{"compound": "AlAs", "space_group": "P6₃", "method": "r2SCAN+rVV10", "bulk modulus B0 [GPa]": 73, "measured": "AlAs (F-43m): bulk modulus = 78.1 GPa"}
{"compound": "PtCu", "space_group": "Fd3̄m", "method": "DFT (r2SCAN)", "bulk modulus B0 [GPa]": 217}
{"compound": "GaZr4P2Te4", "space_group": "Pmma", "method": "DFT (r2SCAN)", "bulk modulus B0 [GPa]": 45}
{"compound": "TaNi₁₂Si₃", "space_group": "Im3̄m", "method": "DFT (r2SCAN)", "bulk modulus B0 [GPa]": 239}
{"compound": "GdPaHf₆O₁₆", "space_group": "P1", "method": "DFT (r2SCAN)", "bulk modulus B0 [GPa]": 167}
{"compound": "TlCu₇Al₆O₁₄", "space_group": "R3̄", "method": "DFT (r2SCAN)", "bulk modulus B0 [GPa]": 174}
{"compound": "BaGa₂Te₂Se₂", "space_group": "Cccm", "method": "r2SCAN+rVV10", "bulk modulus B0 [GPa]": 29}
{"compound": "Nb₂MoCN₂", "space_group": "P6̄m2", "method": "DFT (r2SCAN)", "bulk modulus B0 [GPa]": 339}
{"compound": "BaAl4", "space_group": "I4/mmm", "method": "DFT (r2SCAN)", "bulk modulus B0 [GPa]": 54}
{"compound": "Hf₃Ge₂SiO₁₂", "space_group": "C2/c", "method": "DFT (r2SCAN)", "bulk modulus B0 [GPa]": 244}
{"compound": "NbVO₅", "space_group": "Pmn2₁", "method": "r2SCAN+rVV10", "bulk modulus B0 [GPa]": 135}
{"compound": "ordered Ba₂Ge₀.₅Si₀.₅", "space_group": "P4/mmm", "method": "DFT (r2SCAN)", "bulk modulus B0 [GPa]": 22}
{"compound": "Mo₃SbSe₅", "space_group": "Cm", "method": "r2SCAN+rVV10", "bulk modulus B0 [GPa]": 58}
{"compound": "marcasite-type NaO₂", "method": "r2SCAN+rVV10", "bulk modulus B0 [GPa]": 38}
{"compound": "SrCoSi", "space_group": "P4/nmm", "method": "DFT (r2SCAN)", "bulk modulus B0 [GPa]": 42}
{"compound": "K₂BiNbO₆", "space_group": "P23", "method": "DFT (r2SCAN)", "bulk modulus B0 [GPa]": 75}